Simulation summary

According to r2SCAN, for its lowest face, Cu1 P1 Se1 Si2 Zr2 (P4/nmm, tetragonal) has a γ_s of 0.13 J m-2 and a WF of 4.87 eV.
According to PBEsol, for its lowest face, Bi8 Rb4 Sr1 W52 Zr8 (P4/mmm, tetragonal) has a γ_s of 0.15 J m-2 and a WF of 2.46 eV.